1. Ba2Ag3HgGa6 (space group P-6m2): r2SCAN meta-GGA (remark: doubtful) mixing enthalpy with respect to P6/mmm BaAg2Ga3 and P6/mmm BaHg2Ga3 -2.121 meV atom⁻¹